Simulation summary

[r²SCAN+rVV10] t-phase Hf0.25Zr0.75O2 (P42/nmc) with 3.12% Sr (cation-site basis) and 1.56% compensating O vacancies (O-site basis), fully relaxed, single Zr24Hf7SrO63 SQS (remark: the tetragonal cell is distorted, and is tetragonal only on average): effective coordination number of Sr = 7.4, mean bond length of Sr = 2.499 Å, effective coordination number of Zr = 6.7, mean bond length of Zr = 2.152 Å, effective coordination number of Hf = 6.7, mean bond length of Hf = 2.135 Å
[r²SCAN+rVV10] strontium-doped ZrO2 in the polar Pca2_1 phase, Sr on 6.25% of cation sites with compensating V_O on 3.12% of O sites, (111) film, biaxial strain ε = -2%, one quasi-random cation arrangement in a Zr30Sr2O62 cell: effective coordination number of Sr = 6.6, mean bond length of Sr = 2.453 Å, effective coordination number of Zr = 6.5, mean bond length of Zr = 2.126 Å, effective coordination number of O = 3.3, mean bond length of O = 2.129 Å
[r²SCAN+rVV10] strontium-doped ZrO2 in the polar Pca2_1 phase, Sr on 3.12% of cation sites with compensating V_O on 1.56% of O sites, epitaxially strained to the (001) plane of the polar phase at -1% biaxial strain, in its own lowest-energy orientation, single Zr31SrO63 SQS: effective coordination number of Sr = 6.3, mean bond length of Sr = 2.435 Å, effective coordination number of Zr = 6.7, mean bond length of Zr = 2.136 Å, effective coordination number of O = 3.4, mean bond length of O = 2.136 Å
[r²SCAN+rVV10] polar orthorhombic (Pca21) HfO2 with Sr on 3.12% of the cation sites and compensating vacancies on 1.56% of the O sites, (001) film at 0% biaxial strain, one quasi-random Hf31SrO63 cell: effective coordination number of Sr = 6.3, mean bond length of Sr = 2.434 Å, effective coordination number of Hf = 6.7, mean bond length of Hf = 2.128 Å, effective coordination number of O = 3.4, mean bond length of O = 2.129 Å
[r²SCAN+rVV10] Hf0.5Zr0.5O2:Sr (3.12 cat%) in the monoclinic P21/c phase with compensating V_O on 1.56% of sites, epitaxially strained to the (001) plane of the polar phase at -3% biaxial strain, in its own lowest-energy orientation, single Zr16Hf15SrO63 SQS: effective coordination number of Sr = 5.4, mean bond length of Sr = 2.382 Å, effective coordination number of Hf = 6.5, mean bond length of Hf = 2.098 Å, effective coordination number of Zr = 6.5, mean bond length of Zr = 2.111 Å
[r²SCAN+rVV10] Ca-doped SrTiO3 perovskite (2 Ca replacing Sr per 8 f.u.), one quasi-random cell, stress-free, space group Pmm2 (remark: not checked against measurements): effective coordination number of Sr = 10.7, largest displacement of Sr from its ideal site = 0.13 Å, mean bond length of Ti = 1.947 Å, shortest bond of Ti = 1.865 Å, effective coordination number of Ti = 5.8, largest displacement of Ti from its ideal site = 0.10 Å
[r²SCAN+rVV10] polar orthorhombic (Pca21) ZrO2 with Sr on 6.25% of the cation sites and compensating vacancies on 3.12% of the O sites, stress-free, one quasi-random Zr30Sr2O62 cell: effective coordination number of Sr = 6.2, mean bond length of Sr = 2.456 Å, effective coordination number of Zr = 6.5, mean bond length of Zr = 2.139 Å, effective coordination number of O = 3.3, mean bond length of O = 2.142 Å
[r²SCAN+rVV10] Ba-doped SrTiO3 perovskite (3 Ba replacing Sr per 4 f.u.), lowest arrangement found, (110) film at 0% biaxial strain, space group Pm (remark: not checked against measurements; for one orientation of the dopants): effective coordination number of Sr = 11.7, largest displacement of Sr from its ideal site = 0.13 Å, mean bond length of Ti = 1.955 Å, shortest bond of Ti = 1.872 Å, effective coordination number of Ti = 5.4, largest displacement of Ti from its ideal site = 0.17 Å
[r²SCAN+rVV10] strontium-doped HfO2 in the polar Pca2_1 phase, Sr on 6.25% of cation sites with compensating V_O on 3.12% of O sites, fully relaxed, single Hf30Sr2O62 SQS: effective coordination number of Sr = 6.1, mean bond length of Sr = 2.447 Å, effective coordination number of Hf = 6.5, mean bond length of Hf = 2.124 Å, effective coordination number of O = 3.3, mean bond length of O = 2.127 Å
[r²SCAN+rVV10] antipolar orthorhombic (Pbca) Hf0.5Zr0.5O2 with Sr on 9.38% of the cation sites and compensating vacancies on 4.69% of the O sites, stress-free, one quasi-random Zr15Hf14Sr3O61 cell: effective coordination number of Sr = 6.5, mean bond length of Sr = 2.471 Å, effective coordination number of Hf = 6.4, mean bond length of Hf = 2.112 Å, effective coordination number of Zr = 6.5, mean bond length of Zr = 2.141 Å
[r²SCAN+rVV10] perovskite SrTiO3 with 2 La for Sr and 2 Al for Ti in 8 formula units, one quasi-random cell, stress-free, space group Amm2 (remark: not checked against measurements): effective coordination number of Sr = 11.1, largest displacement of Sr from its ideal site = 0.11 Å, mean bond length of Ti = 1.947 Å, shortest bond of Ti = 1.912 Å, effective coordination number of Ti = 6, largest displacement of Ti from its ideal site = 0.04 Å
[r²SCAN+rVV10] Sr-doped anatase TiO2 with 1 Sr substituting for Ti and 1 oxygen vacancy per 16 formula units, unstressed, most stable arrangement identified, Pm space group (remark: not checked against measurements): effective coordination number of Sr = 5.8, largest displacement of Sr from its ideal site = 0.05 Å, largest displacement of O from its ideal site = 0.78 Å
[r²SCAN+rVV10] Ruddlesden-Popper Sr3Ti2O7 with 2 K for Sr and 2 Ta for Ti in 2 formula units, lowest arrangement found, stress-free, space group C2 (remark: not checked against measurements): effective coordination number of Sr = 9.4, largest displacement of Sr from its ideal site = 0.14 Å, mean bond length of Ta = 1.977 Å, shortest bond of Ta = 1.891 Å, effective coordination number of Ta = 5.8, largest displacement of Ta from its ideal site = 0.13 Å
[r²SCAN+rVV10] oxygen-deficient, strontium-doped HfO2 in the tetragonal P42/nmc structure (compensating vacancies on 3.12% of O sites, dopants on 6.25% of cation sites and filling one by one the adjacent cation layers stacked along b of the polar cell), variable-cell relaxation to zero stress, Hf30Sr2O62 supercell (remark: the tetragonal cell is distorted, and is tetragonal only on average): effective coordination number of Sr = 8.0, mean bond length of Sr = 2.520 Å, effective coordination number of Hf = 6.7, mean bond length of Hf = 2.135 Å, effective coordination number of O = 3.4, mean bond length of O = 2.141 Å
[r²SCAN+rVV10] perovskite SrTiO3 with 2 La for Sr and 1 Sr vacancy in 4 formula units, lowest arrangement found, stress-free, space group Amm2 (remark: not checked against measurements): effective coordination number of Sr = 10.9, largest displacement of Sr from its ideal site = 0.06 Å, mean bond length of Ti = 1.944 Å, shortest bond of Ti = 1.876 Å, effective coordination number of Ti = 5.8, largest displacement of Ti from its ideal site = 0.09 Å
[r²SCAN+rVV10] Ba-doped SrTiO3 perovskite (1 Ba replacing Sr per 4 f.u.), (111)-oriented film under +2% biaxial strain, space group Pm (remark: not checked against measurements; for one orientation of the dopants): effective coordination number of Sr = 11.6, largest displacement of Sr from its ideal site = 0.15 Å, mean bond length of Ti = 1.951 Å, shortest bond of Ti = 1.858 Å, effective coordination number of Ti = 5.4, largest displacement of Ti from its ideal site = 0.18 Å